compound	space group	system	method	remark	substitution energy E_sub [eV]
CdZnO2	P-4m2	substitutional aluminum impurity at the zinc site (Al_Zn), 1 out of 8	PBE+D3(BJ)	doubtful: it includes the strain energy of another functional's geometry	-3.87
MgZnSe2	P3m1	substitutional phosphorus impurity at the selenium site (P_Se) (site 2 of 6), 1 out of 18	PBE	-	2.86
CaPd2Ge2	I4/mmm	Pb substituting for Ge, 1 in 10	PBE	-	0.87
SiPb	P63mc	Ge substituting for Pb, 1 in 18	SevenNet-l3i5 (machine-learned potential)	-	-0.65
Ga3AlAs4	P-4m2	substitutional iron impurity at the gallium site (Fe_Ga) (site 2 of 2), biaxial ε_∥ = +1% on (001), doping level 1/12	SevenNet-0 (machine-learned potential)	-	1.61
WTaSe2Te2	P3m1	substitutional bismuth impurity at the selenium site (Bi_Se) (next to 3 W), 1 out of 8	optB88-vdW	-	2.19
Ga3AlO6	R3	substitutional zinc impurity at the gallium site (Zn_Ga) (site 1 of 3), 1 out of 12	PBE	-	2.89
SiGe	P3m1	B substituting for Si, 1 in 18	PBEsol	doubtful	0.64
GaAl4PAs4	R3m	substitutional selenium impurity at the arsenic site (Se_As) (site 2 of 4), 1 out of 16	PBEsol	doubtful: it includes the strain energy of another functional's geometry	0.31
Al2B3As5	Cm	substitutional carbon impurity at the arsenic site (C_As) (site 4 of 5), 1 out of 15	PBE+D3(BJ)	doubtful: it includes the strain energy of another functional's geometry	2.04
CdZrN2	R-3m	substitutional oxygen impurity at the nitrogen site (O_N), 1 out of 14	MACE-MPA-0+D3(BJ) (machine-learned potential)	-	-3.11
In2Ga3As5	Cm	substitutional cadmium impurity at the indium site (Cd_In) (site 2 of 2), 1 out of 6	r2SCAN+rVV10	-	0.87
SnSi3	P1	substitutional boron impurity at the silicon site (B_Si) (site 9 of 9), 1 out of 18	r2SCAN	doubtful: it includes the strain energy of another functional's geometry	0.04
Ga2Al3As5	Cm	substitutional zinc impurity at the gallium site (Zn_Ga) (site 2 of 2), 1 out of 6	rVV10	doubtful: it includes the strain energy of another functional's geometry	0.65
HgAl2S4	I41/amd	substitutional bismuth impurity at the mercury site (Bi_Hg), 1 out of 4	PBE	doubtful	1.54
AlB2-type VB2	P6/mmm	substitutional phosphorus impurity at the boron site (P_B), 1 out of 16	PBE	doubtful: it includes the strain energy of another functional's geometry	3.43
Ge3N4	P31c	substitutional silicon impurity at the germanium site (Si_Ge) (site 2 of 2), 1 out of 12	LDA	doubtful: it includes the strain energy of another functional's geometry	-2.56
2H-MoS2	P63/mmc	substitutional bismuth impurity at the molybdenum site (Bi_Mo), 1 out of 8	LDA	doubtful: it includes the strain energy of another functional's geometry	6.64
TiWSi4	F222	substitutional tantalum impurity at the titanium site (Ta_Ti), 1 out of 6	PET-OMAD-S (machine-learned potential)	-	0.54
cubic SrTiO3	-	substitutional lanthanum impurity at the strontium site (La_Sr), 1 out of 8	LAK	doubtful: it includes the strain energy of another functional's geometry	-0.93
SiAl7	P4/mmm	substitutional mercury impurity at the silicon site (Hg_Si), 1 out of 8	PBE+D3(BJ)	doubtful: it includes the strain energy of another functional's geometry	0.42
WMoS4	P-6m2	substitutional scandium impurity at the tungsten site (Sc_W), 1 out of 4	PBEsol	doubtful: it includes the strain energy of another functional's geometry	0.56
beta-Si3N4	P63/m	O substituting for N (site 1 of 2), 1 in 24	MACE-MPA-0 (machine-learned potential)	-	-2.11
Ta2Nb2AsP3	C2	substitutional selenium impurity at the arsenic site (Se_As), 1 out of 4	PET-OMat-S+D3(BJ) (machine-learned potential)	-	-0.16
TaSiC2	P3m1	substitutional nitrogen impurity at the carbon site (N_C) (next to 1 Si and 3 Ta), 1 out of 16	optB88-vdW	doubtful: it includes the strain energy of another functional's geometry	-1.80
Cu2ZnSnS4	I-4	substitutional indium impurity at the tin site (In_Sn), 1 out of 4	PBEsol	doubtful: it includes the strain energy of another functional's geometry	-0.54
Ti6CN5	P2/m	substitutional chromium impurity at the titanium site (Cr_Ti) (site 2 of 4), 1 out of 12	r2SCAN	doubtful: it includes the strain energy of another functional's geometry	2.51
orthorhombic PtSi	Pnma	substitutional gallium impurity at the silicon site (Ga_Si), 1 out of 16	PET-MAD-S 1.6 (machine-learned potential)	-	-0.30
Si6CGe5	Cm	substitutional tin impurity at the silicon site (Sn_Si) (site 3 of 6), 1 out of 18	LDA	-	0.48
ZrMoS4	P-6m2	Se substituting for S (next to 3 Mo), 1 in 16	LDA	doubtful: it includes the strain energy of another functional's geometry	0.34
rutile IrO2	-	substitutional nitrogen impurity at the oxygen site (N_O), 1 out of 16	SevenNet-l3i5 (machine-learned potential)	-	2.55
fluorite-type CoSi2	Fm-3m	substitutional zinc impurity at the cobalt site (Zn_Co), 1 out of 8	PBEsol	-	2.40